Computed values

| Crystal | Symmetry | Functional | n(Cs 5p) per atom summed over filled states | Band center ε_5p − E_VBM of occupied Cs states [eV] | n(Tb 5d) per atom summed over filled states | n(Hg 5d) per atom summed over filled states | Band center ε_5d − E_VBM of occupied Hg states [eV] | n(Se 4p) per atom summed over filled states |
|---|---|---|---|---|---|---|---|---|
| CsTbHgSe3 | Cmcm | r2SCAN+rVV10 | 6.0 | -8.12 | 1.9 | 9.9 | -6.73 | 4.9 |